Q: What does r2SCAN with semicore states give for an O atom (bonded to 1 In and 2 Ga at 1.84 to 2.14 Å) in InGaZnO4 quenched into the amorphous state at 270 K ps⁻¹ (melt-quench model no. 2, without defects) (remark: such values missed their lab check; a learned potential made the glass)?
A: The quadrupole coupling C_Q of ¹⁷O is 5.02 MHz.

Q: What does r2SCAN+rVV10 give for an inhibitor layer of acetic acid (bound by AcOH + OH* → C2H3O2* + H2O) on amorphous MoO3 with 4.1 OH/nm² (model of the native oxide on Mo) (slab cell with a surface area of 1.46 nm²) (remark: this method missed its lab check on layers' densities and losses; one patch of a glass that a learned potential made)?
A: The reaction energy per added molecule (from 0 to 0.7 per nm²) is -0.12 eV, the reaction energy per added molecule (from 0.7 to 1.4 per nm²) is -0.15 eV, the reaction energy per added molecule (from 1.4 to 2 per nm²) is 0.38 eV, the reaction energy per added molecule (from 2 to 2.7 per nm²) is 0.37 eV and the reaction energy per added molecule (from 2.7 to 3.4 per nm²) is -0.13 eV.

Task: estimate the RPBE + transition-state theory with r2SCAN vibrations result for CaSi2 (space group R-3m) (0.2 atomic percent excess calcium) (remark: the same calculation in r2SCAN missed its lab check on diffusion in compounds; a lower path may exist; may not be converged with the cell's size).
Answer: Arrhenius activation energy at 300 °C of the net-transport (not tracer) diffusivity of Si (along c) 3.32 eV, log10 of the net-transport (not tracer) diffusivity of Si in cm²/s at 100 °C (along c) -54.3, log10 of the net-transport (not tracer) diffusivity of Si in cm²/s at 300 °C (along c) -36.7 and log10 of the net-transport (not tracer) diffusivity of Si in cm²/s at 400 °C (along c) -32.4

Task: estimate the ωB97X-D3(BJ) result for gaseous MoCl2Br3⁻ (triplet, anion of: tribromodichloromolybdenum).
Answer: Mo-Cl distance (center to ligand) 2.258 Å, shortest Mo-Br distance (center to ligand) 2.406 Å, longest Mo-Br distance (center to ligand) 2.523 Å, smallest Br-Mo-Br angle 90 degrees, largest Br-Mo-Br angle 180 degrees and smallest Br-Mo-Cl angle 90 degrees

Task: estimate the LAK + Boltzmann transport with a constant mean free path result for ScGe2 (space group Cmcm) (r²SCAN geometry, c < a < b setting) (remark: not checked against measurements).
Answer: transverse orbital magnetoresistance Δρ/ρ (averaged over three axes, with field times mean free path at 100 T nm) 1.7 %, transverse orbital magnetoresistance Δρ/ρ (averaged over three axes, with field times mean free path at 1000 T nm) 38 %, longitudinal orbital magnetoresistance Δρ/ρ (averaged over three axes, with field times mean free path at 100 T nm) 0.81 % and longitudinal orbital magnetoresistance Δρ/ρ (averaged over three axes, with field times mean free path at 1000 T nm) 17 %

Task: estimate the r2SCAN + harmonic transition-state theory result for a Si dangling bond (backed by two Si and one O) near the interface of Al2O3 on Si(001) (0.6 Å into the Si from interface 2, the lower (001) face of Si against Al2O3, total charge +1, reaction: Si-H + H on an anion → bare Si + H2) (remark: one path at one site in one model; only H's modes are counted; no tunnelling; the same calculation in HSE06 missed its lab check).
Answer: kinetic isotope effect on the reverse rate, hydrogen over deuterium (at 125 °C) 1.4 and kinetic isotope effect on the reverse rate, hydrogen over deuterium (at 400 °C) 1.7

Task: estimate the PBEsol ΔSCF on r2SCAN+rVV10 geometries result for a surface Hf atom (bonded to 6 O, and to 2 O of the adsorbate; 3.1 Å below the adsorbate-free surface's top heavy atom) beside reacted tBuCOOH (split into C5H9O2 (on Hf) and H (on O)) on a-HfO2 with OH coverage of 6.7 nm⁻² (surface concentration Γ = 0.84 nm⁻²) (remark: its lab check passed, but had no case like this; one small patch, and a learned potential made the glass; its calibration, in a metal, may not carry over; other products may be lower; less sure for a transition metal in a compound).
Answer: core-level Hf 4f7/2 binding energy (from the vacuum level of the adsorbate-free surface, calibrated to one measured line) 20.55 eV

Q: What does r2SCAN ΔSCF on r2SCAN+rVV10 geometries give for an N atom (bonded to 2 C, and to W of the surface) of intact adsorbed 1,2,4-triazole on W(110) (clean surface) (surface concentration Γ = 0.88 nm⁻²) (remark: not checked against measurements)?
A: The core-level N 1s binding-energy shift (relative to N bonded to 2 C in gaseous triazole, after adding the adsorbate-free surface's work function) is -1.91 eV, the initial-state part of the N 1s shift (relative to N bonded to 2 C in gaseous triazole, after adding the adsorbate-free surface's work function) is 1.67 eV and the final-state (screening) part of the N 1s shift (relative to N bonded to 2 C in gaseous triazole, after adding the adsorbate-free surface's work function) is -3.58 eV.

Q: What does transition-state theory on rev-vdW-DF2//r2SCAN+rVV10 give for H2 adsorbed on a full inhibitor layer of hexamethyldisilazane (bound by SiMe3(NHSiMe3) + H* → SiC3H9* + SiC3H11N; 2.8 per nm²) on amorphous SiO2 with 4.1×10¹⁴ OH/cm² (slab cell with a surface area of 1.45 nm²) (remark: r2SCAN+rVV10 missed its lab check on layers' densities and losses; one patch of a glass that a learned potential made; the slab has a lower form)?
A: The log10 of the rate constant of molecular desorption in s⁻¹ (150 °C) is 11.9, the log10 of the rate constant of molecular desorption in s⁻¹ (250 °C) is 11.8, the log10 of the rate constant of molecular desorption in s⁻¹ (350 °C) is 11.7 and the log10 of the rate constant of molecular desorption in s⁻¹ (450 °C) is 11.6.

Task: estimate the ωB97M-V//ωB97X-D3(BJ) result for gaseous InMe2(NHMe) (name: dimethyl(methylamido)indium).
Answer: change in the cation's energy on relaxing from the neutral's geometry -0.59 eV

Q: What does DFT-r2SCAN give for wurtzite Al0.67Sc0.33N:O with 6.25% anion-site substitution and 2.08% of cation sites vacant for charge compensation (unstressed, one Al31Sc16N45O3 SQS, +P to −P along the lowest unconstrained path located, 48 f.u. switched) (remark: not checked against measurements)?
A: The switching barrier is 61.0 meV per formula unit.

Q: What does DFT (LDA) give for perovskite SrTiO3 with 1 Zr for Ti in 4 formula units ((110) film at +2% biaxial strain, space group P1, pseudocubic axes a ≤ b) (remark: not checked against measurements; for one orientation of the dopants; omits the quantum motion that keeps real SrTiO3 non-polar; includes local shifts around the defects)?
A: The mean polar displacement of Ti along a is 0.039 Å, the mean polar displacement of Ti along b is 0.053 Å and the mean polar displacement of Ti along c is 0.099 Å.

Task: estimate the ωB97X-D3(BJ) result for gaseous TeMe(SiH3) (name: methyl(silyl)tellurium).
Answer: Hirshfeld charge on the Te atom -0.01 e, Hirshfeld charge on the methyl ligand -0.01 e and Hirshfeld charge on the silyl ligand 0.02 e

Task: estimate the r2SCAN + harmonic transition-state theory result for regular homopolar Si-Si bond near the Si4O5N2/Si(001) interface (0.1 Å into the amorphous Si4O5N2 from interface 2, total charge 0, reaction: Si-Si + H2 → Si-H + H-Si) (remark: one path at one site in one model; more than one step, with one saddle converged; only H's modes are counted; no tunnelling; not checked against measurements).
Answer: kinetic isotope effect on the forward rate, hydrogen over deuterium (at 125 °C) 2.5, kinetic isotope effect on the forward rate, hydrogen over deuterium (at 400 °C) 2.2, kinetic isotope effect on the reverse rate, hydrogen over deuterium (at 125 °C) 3.5 and kinetic isotope effect on the reverse rate, hydrogen over deuterium (at 400 °C) 2.2

Task: estimate the DFT-PBEsol result for the band of the S-H stretch of SH2 bonded to Zn (the 4th highest in wavenumber of 6 such; one mode per cell) on zinc-blende ZnS(110) with 1 ML of H2S (one per surface Zn), one-third dissociated into SH and H (A_cell = 1.2 nm²).
Answer: harmonic wavenumber 2163 cm-1

Q: What does PBE0-D3(BJ)//ωB97X-D3(BJ) give for the gas-phase ion-pair formation e⁻ + Rh(NH2)(chd) → Rh(NH2)⁻ + chd⁺ + e⁻ (chd: 1,3-cyclohexadiene) (remark: not checked against measurements; the double hybrid and the other functionals disagree)?
A: The thermochemical threshold energy at 0 K is 10.02 eV.

Q: What does RPBE on r2SCAN geometries give for Ru-site Hf at the energy barrier top for 1/3[-12-10] shear on (10-10) in Ru (space group P6_3/mmc) (remark: not checked against measurements; the reference site may not be converged)?
A: The segregation energy (on the site nearest the fault plane, negative if bound) is -0.849 eV.

Task: estimate the rev-vdW-DF2 result for Sc(acac)3 adsorbed on Sc/Si-terminated ScSi(010) (axes c < a < b) (acac: acetylacetonate) (remark: the program warned about an electronic state).
Answer: zero-point energy change on adsorption -0.1 eV, net Bader charge on the adsorbate -2.64 e, work function change on adsorption (one adsorbate per 1.6 nm²) 0.17 eV and highest harmonic wavenumber of the adsorbate 3106 cm-1

Task: estimate the HSE06 on r2SCAN geometries result for an In atom (neighbours O at 1.95, 2.03, 2.04 and 2.07 Å; nearest metal In at 3.12 Å; 4.68 Å from the defect) at an O vacancy (charge +1; the missing O was bonded to 2 In and 1 Ga; nearest metals Ga at 1.9 Å, In at 2.0 Å, In at 2.7 Å, In at 3.3 Å and In at 3.5 Å) in amorphous In-Ga oxide (In:Ga = 2:1) (remark: not checked against measurements; a learned potential made the glass; it may ionize in a larger cell; this method's Ga and In couplings were 30 to 70% too small in two measured radicals; the isotropic part lacks core polarization; this form is never the stable one in HSE06).
Answer: isotropic ¹¹⁵In hyperfine coupling 50.0 MHz, principal ¹¹⁵In hyperfine value (smallest in size) 48.7 MHz, principal ¹¹⁵In hyperfine value (middle in size) 49.2 MHz and principal ¹¹⁵In hyperfine value (largest in size) 52.1 MHz

Q: What does scalar-relativistic MP2 give for the K + Tc system (two neutral atoms in free space) (lowest electronic state found, relative to the separated-atom limit) (remark: not checked against measurements)?
A: The interaction energy (0.3 Å apart) is 5767.7 eV, the interaction energy (0.35 Å apart) is 3991.3 eV, the interaction energy (0.4 Å apart) is 2763.1 eV, the interaction energy (0.45 Å apart) is 1978.9 eV, the interaction energy (0.5 Å apart) is 1459.7 eV and the interaction energy (0.6 Å apart) is 843.4 eV.

Task: estimate the PBE0-D3(BJ) result for gaseous [Al(iPr)3]2.
Answer: shortest Al-C distance (centre to ligand) 1.998 Å, longest Al-C distance (centre to ligand) 2.252 Å, intrinsic atomic orbital charge on the central Al 0.93 e, Bader charge on the central Al 2.31 e and distance between the two central atoms 2.577 Å

Task: estimate the DFT-PBEsol result for F hopping between interstitial positions in Ge (path: the lowest for long-range travel, charge -1).
Answer: migration barrier 0.59 eV

Task: estimate the PBE0-D3(BJ)//ωB97X-D3(BJ) result for gaseous BHCl2 (name: dichloroborane) (remark: not checked against measurements).
Answer: adiabatic electron affinity 0.33 eV and anion vertical detachment energy 1.32 eV

Q: What does DD-PBE0 give for vacant O site in amorphous In–Ga–Zn oxide (In:Ga:Zn = 1:3:2) (site-averaged value) (remark: a learned potential made the glass; may be too deep; leaves out levels buried in the valence band, so may be too shallow)?
A: The filled Kohn-Sham defect level relative to the conduction band minimum (charge 0) is -2.88 eV.